Calculated properties

TaTiNb2Re4 (P2/m), 1 + 1 superlattice by DFT (r2SCAN) → volumetric mass density 15.16 g/cm3, mean nearest-neighbour distance 2.707 Å, lattice parameter a 2.771 Å, b lattice parameter 8.854 Å, c lattice constant 5.245 Å, conventional-cell β 99.27 degrees
AgCuGa2O4 (P3m1), SL with (m, n) = (1, 1) by DFT (LDA) → volumetric mass density 6.434 g/cm3, mean nearest-neighbour distance 1.898 Å, lattice parameter a 3.119 Å, c lattice constant 11.48 Å, mean nearest-neighbour (NN) distance of silver for a coordination number of 4 2.273 Å, mean nearest-neighbour (NN) distance of copper for a coordination number of 4 1.993 Å
In2PAs (P-4m2) by DFT-PBE → volumetric mass density 4.972 g/cm3, mean nearest-neighbour distance 2.616 Å, lattice parameter a 4.296 Å, c lattice constant 6.071 Å, mean nearest-neighbour (NN) distance of arsenic for a coordination number of 4 2.661 Å
Ag2AlTa (Pccm), SL with (m, n) = (2, 2) by DFT-PBEsol → volumetric mass density 10.54 g/cm3, mean nearest-neighbour distance 2.665 Å, lattice parameter a 6.155 Å, b lattice parameter 9.306 Å, c lattice constant 4.659 Å, mean nearest-neighbour (NN) distance of aluminum for a coordination number of 10 2.844 Å